Relaxed structures from a DFT study of the aqueous oxidation of the Si-Ge bond of Si(OH)3-Ge(GeH3)3 (a cluster model of SiGe) by HO2⁻; 3 further explicit waters, multistep oxidation

They can include metastable forms and fragments. Learned potentials proposed many of the starting structures.

The reactants' complex (4 Ge, 19 H, 8 O and 1 Si atoms, charge -1, singlet), relaxed in B3LYP-D4 in a continuum of water:
32
pbc="F F F"
O 2.571 0.235 0.508
Si 1.319 -0.318 -0.42
O 0.801 0.705 -1.541
O 1.96 -1.699 -1.091
Ge -0.487 -0.947 1.023
Ge 0.24 -2.547 2.714
Ge -2.297 -2.004 -0.24
Ge -1.431 0.959 2.215
O 0.501 -0.349 -3.876
O 0.464 -1.742 -3.502
O 1.104 3.285 -1.005
O -1.831 1.303 -1.719
O 2.043 2.731 1.499
H 2.419 1.107 0.952
H 0.644 0.113 -2.972
H 1.523 -1.941 -1.934
H 0.806 -3.831 2.063
H 1.354 -1.956 3.61
H -0.92 -2.976 3.642
H -3.611 -1.195 -0.163
H -2.601 -3.425 0.292
H -1.938 -2.152 -1.738
H -2.632 0.544 3.096
H -0.388 1.624 3.145
H -1.933 2.052 1.241
H -0.471 -1.886 -3.259
H 1.81 3.638 -1.566
H 1.012 2.321 -1.268
H -0.871 1.07 -1.616
H -2.116 1.54 -0.824
H 1.677 3.048 0.634
H 1.281 2.693 2.098

The products' complex (4 Ge, 19 H, 8 O and 1 Si atoms, charge -1, singlet), relaxed in B3LYP-D4 in a continuum of water:
32
pbc="F F F"
O 0.118 0.939 -0.339
Si 0.049 0.061 -1.747
O -1.069 0.811 -2.706
O 1.45 0.336 -2.604
Ge 1.411 0.92 0.977
Ge 2.64 -1.196 0.834
Ge 0.227 1.162 3.099
Ge 2.848 2.824 0.448
O -0.237 -1.476 -1.456
O -2.433 0.455 0.768
O -1.231 -2.045 0.915
O -3.579 0.074 -1.757
O -2.532 -2.438 -2.311
H -1.601 0.849 0.428
H -2.007 0.64 -2.454
H -3.3 0.216 -0.822
H 3.888 -1.097 1.737
H 1.789 -2.39 1.308
H 3.108 -1.461 -0.612
H 1.267 1.439 4.206
H -0.761 2.344 3.044
H -0.543 -0.123 3.46
H 2.014 4.12 0.368
H 3.929 3 1.533
H 3.546 2.608 -0.911
H -2.145 -0.469 0.955
H -0.8 -1.839 0.024
H -0.51 -1.976 1.558
H -3.358 -0.871 -1.934
H 2.225 -0.171 -2.321
H -2.773 -3.138 -1.687
H -1.628 -2.109 -2.001

An intermediate (4 Ge, 19 H, 8 O and 1 Si atoms, charge -1, singlet), relaxed in B3LYP-D4 in a continuum of water:
32
pbc="F F F"
O 0.07 -2.286 -1.675
Si 0.544 -0.645 -1.333
O 2.107 -1.013 -0.766
O 0.493 -0.234 -2.972
Ge -1.202 -0.603 0.368
Ge -3.443 -0.607 -0.601
Ge -1.169 1.19 2.023
Ge -1.056 -2.661 1.681
O 0.72 1.085 -0.822
O 1.763 1.84 -1.547
O -1.358 2.66 -1.711
O 3.378 2.267 0.603
O 2.692 -0.128 1.734
H 0.374 -2.608 -2.538
H 2.317 -1.955 -0.848
H 0.785 0.673 -3.148
H -3.739 0.708 -1.364
H -3.622 -1.763 -1.613
H -4.551 -0.759 0.469
H -2.253 0.988 3.113
H 0.188 1.25 2.768
H -1.404 2.588 1.408
H -1.48 -3.907 0.867
H 0.393 -2.911 2.166
H -1.95 -2.623 2.945
H 2.41 2.014 -0.813
H -0.648 2.074 -1.354
H -2.174 2.159 -1.562
H 4.328 2.248 0.41
H 3.196 1.423 1.089
H 2.448 -0.501 0.849
H 1.842 0.034 2.175
